Calculated properties

[r2SCAN+rVV10//rev-vdW-DF2] Ru(C2H5)(CO)* → Ru(CO)* + C2H5* on Ru(0001) (remark: this method puts whole depositions too far uphill): ΔE of reaction with adsorbates at infinite separation = 0.22 eV
[rev-vdW-DF2//r2SCAN+rVV10] clean (110) surface of tungsten, reaction [S]* + Hf(NEtMe)4 → NEtMe* + [S]Hf(NEtMe)3* (Hf(NEtMe)4 = tetrakis(ethylmethylamido)hafnium) at a full inhibitor layer of butanethiol (bound by BuSH → C4H9* + S* + ½ H2; 2.7 per nm²), lateral cell area: 1.48 nm² (remark: not checked against measurements): reaction energy from the separated reactants to the adsorbed products = -0.23 eV, reaction energy from the separated reactants to the separated products = 4.02 eV
[r2SCAN+rVV10//rev-vdW-DF2] the reaction N(CH3)2* + N2H4* → HN(CH3)2* + NH2NH* on Mo(321) (remark: not checked against measurements): ΔE of reaction with adsorbates at infinite separation = 0.10 eV
[RPBE//rev-vdW-DF2] CH2CH* → CH2* + CH* on Rh(111) (remark: not checked against measurements): ΔE of reaction with adsorbates at infinite separation = -0.20 eV
[rev-vdW-DF2//r2SCAN+rVV10] clean (111) surface of platinum, reaction Ru(tmm)(CO)3 → C7H5O3Ru* + H* (by C-H scission; Ru(tmm)(CO)3 = tricarbonyl(trimethylenemethane)ruthenium) at a full inhibitor layer of (dimethylamino)trimethylsilane (bound by SiMe3(NMe2) → SiC5H14N* + ½ H2; 1.8 per nm²), lateral cell area: 1.67 nm² (remark: not checked against measurements; other bonds change too; the inhibitors move aside, over an unknown barrier): reaction energy from the separated reactants to the adsorbed products = -0.51 eV
[rev-vdW-DF2] the reaction AlCpI2* → AlI2* + (Cp)* on Al/Co-terminated CoAl(110) (remark: this method puts whole depositions too far uphill; a bond is so stretched that an adsorbate may be little more than its pieces; close to its periodic image, so may depend on the cell's size): ΔE of reaction with adsorbates at infinite separation = 0.35 eV
[r2SCAN+rVV10//rev-vdW-DF2] the reaction SiCl2SiCl3* → SiCl3* + SiCl2* on Co/Si-terminated CoSi2(110) (remark: not checked against measurements): ΔE of reaction with adsorbates at infinite separation = -0.51 eV
[rev-vdW-DF2] reaction HiPr-amd* → iPr-amd* + H* on Co(0001), HiPr-amd: N,N'-diisopropylacetamidine, iPr-amd: N,N'-diisopropylacetamidinate (remark: not checked against measurements): ΔE of reaction with adsorbates at infinite separation = -0.37 eV
[RPBE//rev-vdW-DF2] the reaction SiH2CH3* → SiHCH3* + H* on Ni/Si-terminated NiSi(111) (remark: not checked against measurements): ΔE of reaction with adsorbates at infinite separation = -0.43 eV
[r2SCAN+rVV10] a-TiO2 (4.1 OH/nm²), reaction O-H* + Ru(C6H6)(chd) → O-Ru(C6H6)(chd·H)* (Ru(C6H6)(chd) = (benzene)(1,3-cyclohexadiene)ruthenium), lateral cell area: 1.46 nm² (remark: not checked against measurements; one patch of a glass that a learned potential made): reaction energy from the separated reactants to the adsorbed products = -1.48 eV
[rev-vdW-DF2] elementary step Ru(CH3)Cl(CO)3(ads) + H(ads) → RuCl(CO)3(ads) + CH4(ads) on the Al-terminated (100) surface of RuAl (remark: this method puts whole depositions too far uphill): ΔE of reaction with adsorbates at infinite separation = -0.96 eV
[r2SCAN+rVV10//rev-vdW-DF2] Ta(CH3)3(NH2)Cl2(a) + H(a) → Ta(CH3)2(NH2)Cl2(a) + CH4(a) on an ε-TaN(10-11) slab terminated by N atoms (remark: this method puts whole depositions too far uphill; a bond is so stretched that an adsorbate may be little more than its pieces; a pose with a barely broken bond is lower): ΔE of reaction with adsorbates at infinite separation = -1.72 eV
[HSE06-D3(BJ)//r2SCAN+rVV10] amorphous SiO2 with 4.1 OH per nm², reaction O-[C3H9Si]* + Mo(NMe2)4 → O-Mo(NMe2)3* + [C3H9Si]NMe2 (Mo(NMe2)4 = tetrakis(dimethylamido)molybdenum) at a full inhibitor layer of (dimethylamino)trimethylsilane (bound by SiMe3(NMe2) + H* → SiC3H9* + C2H7N; 2.8 per nm²), less one molecule per cell,, 1.45 nm² cell (remark: not checked against measurements; one patch of a glass that a learned potential made; the slab has a lower form): reaction energy from the separated reactants to the adsorbed products = 1.33 eV
[rev-vdW-DF2] the reaction AlH2Cl* → AlHCl* + H* on Ir(111) (remark: this method puts whole depositions too far uphill; a bond is so stretched that an adsorbate may be little more than its pieces): ΔE of reaction with adsorbates at infinite separation = 0.05 eV
[rev-vdW-DF2] CH3OH* → CH2OH* + H* on the Mo/N-terminated β-Mo2N(001) surface (remark: not checked against measurements; the program warned about an electronic state): ΔE of reaction with adsorbates at infinite separation = -0.18 eV
[RPBE//rev-vdW-DF2] dissociation of adsorbed SiHN(CH3)2 into adsorbed SiN(CH3)2 and an adsorbed H atom on Si-terminated IrSi(011) (axes b < a < c) (remark: not checked against measurements): ΔE of reaction with adsorbates at infinite separation = 0.50 eV
[rev-vdW-DF2 on r2SCAN+rVV10 geometries] borophosphosilicate glass with three B and two P to 14 Si (modelled as Si28B6P4O75), reaction Si-O + HF → Si-F + H-O of one molecule with one Si-O bond, at one 1.61 Å bond picked as typical, with the attacked Si bonded to 4 O, and the leaving O to 2 Si at an angle of 137° to the bond (remark: the same calculation in r2SCAN+rVV10 missed its lab check on reaction energies; the glass is a bond-switching model): product-state energy with the free molecule plus empty glass as the zero of energy (negative = more stable) = -0.06 eV
[RPBE//rev-vdW-DF2] the reaction Al(N(CH3)2)(dmap)* → Al(N(CH3)2)* + dmap* on Al/Ni-terminated NiAl(110), dmap: 1-dimethylamino-2-propoxide (remark: this method puts whole depositions too far uphill): ΔE of reaction with adsorbates at infinite separation = 0.95 eV
[r2SCAN+rVV10//rev-vdW-DF2] Al(CH3)3Br* dissociation to Al(CH3)3* + Br* on the (110) face of the γ phase of TiAl, Al-terminated (remark: this method puts whole depositions too far uphill; the slab's lower magnetic state isn't used): ΔE of reaction with adsorbates at infinite separation = -0.41 eV
[r2SCAN+rVV10] otherwise H-covered Si(001)-2×1, reaction BH2* + H* → BH* + H2(g) (elimination from an adsorbed fragment; the group's H leaves with the other site's H) at the two atoms of one dimer (Si-BH2 and Si-H), 2.36 nm² cell (remark: not checked against measurements; the path's product lies well above the lowest): ΔE_rxn (separated products) = 2.23 eV, surface reaction energy excluding product desorption = 2.20 eV, desorption energy of the gas-phase product = 0.04 eV
[HSE06-D3(BJ)//r2SCAN+rVV10] clean (111) surface of Cu2O, ligand transfer O* + SO2Cl2 → O-SO2Cl* + Cl*, which hands Cl to a top Cu atom (originally bonded to 1 O), lateral cell area of 1.24 nm² (remark: not checked against measurements): reaction energy from the separated reactants to the product = -2.82 eV
[r2SCAN+rVV10//rev-vdW-DF2] *SiHF → *SiF + *H on NiSi2(111) (Si-terminated) (remark: not checked against measurements): ΔE of reaction with adsorbates at infinite separation = 0.02 eV
[optB88-vdW//rev-vdW-DF2] RhCl3* + AlCl2* → AlCl3* + RhCl2* step on the (110) surface of RhAl with mixed Al/Rh termination (remark: this method puts whole depositions too far uphill): ΔE of reaction with adsorbates at infinite separation = -0.80 eV
[r2SCAN+rVV10//rev-vdW-DF2] Ta(CH3C(CH2)CH3)F4* → TaF4* + CH3C(CH2)CH3* on the Al-terminated Al3Ta(110) surface (remark: this method puts whole depositions too far uphill): ΔE of reaction with adsorbates at infinite separation = 0.26 eV
[HSE06-D3(BJ)//r2SCAN+rVV10] amorphous WO3 with 4.1 OH per nm² (a model of tungsten's native oxide), reaction O-H* + SiMe2(NMe2)2 → O-SiMe2(NMe2)* + HNMe2 (with further changes of bonds; SiMe2(NMe2)2 = bis(dimethylamino)dimethylsilane), 1.46 nm² cell (remark: not checked against measurements; one patch of a glass that a learned potential made; other bonds change too): reaction energy from the separated reactants to the adsorbed products = -2.31 eV, reaction energy from the separated reactants to the separated products = -1.78 eV, E_des of the gaseous product = 0.53 eV
[rev-vdW-DF2//r2SCAN+rVV10] AlAs(110) surface without adsorbates, reaction Be (adatom) + Al (top layer) → Be (top layer) + Al (adatom) (an adatom's exchange into the top layer), 1.36 nm² slab cell (remark: not checked against measurements): energy of reaction = -0.32 eV
[r2SCAN+rVV10] Ge(100)-(2×1) with H-Ge-Ge-H surface dimers (one H per dimer atom), reaction Ge2H6 → GeH3* + GeH3*, lateral cell area: 1.28 nm² (remark: not checked against measurements): reaction energy from the separated reactants to the adsorbed products = -0.28 eV
[RPBE//rev-vdW-DF2] bond scission of adsorbed CH2CHC(O)CHCHCHCH that gives CH2CHC(O)CHCHCHC* and H* on nickel (111) (remark: not checked against measurements; close to its periodic image, so may depend on the cell's size): ΔE of reaction with adsorbates at infinite separation = 0.03 eV
[rev-vdW-DF2//r2SCAN+rVV10] Si0.5Ge0.5(100)-(2×1):H (1 H per dimer atom), reaction Ge-H* + SiH3Me → Ge-SiH2Me* + H2 (SiH3Me = methylsilane), lateral cell area: 1.22 nm² (remark: not checked against measurements; one random arrangement of the alloy): reaction energy from the separated reactants to the adsorbed products = -0.42 eV, reaction energy from the separated reactants to the separated products = -0.38 eV, E_des of the gaseous product = 0.04 eV
[ωB97M-V//r2SCAN+rVV10] stepped 4H-SiC(0001) surface with bilayer steps, H-terminated except at the reaction site, reaction H(g) + SiH3* → SiH2* + H2(g) (abstraction by a radical) at a surface C atom at a step's edge, with an H-terminated C neighbour, 2.62 nm² supercell (remark: not checked against measurements): reaction energy from separated reactants to separated products = -0.56 eV, reaction energy excluding product desorption (separated reactants to adsorbed products) = -0.59 eV, desorption energy of the gas-phase product = 0.03 eV